First-principles data

| formula | symmetry | case | functional | energy relative to the Fm-3m order [meV/atom] |
|---|---|---|---|---|
| ScPb2SbO6 | P4/mmm | P4/mmm-type order, 33% pairs of dissimilar atoms | r2SCAN meta-GGA | 69.19 |
| BaCaTi2O6 | P4/mmm | P4/mmm-type order, 67% pairs of dissimilar atoms | r2SCAN meta-GGA | -7.950 |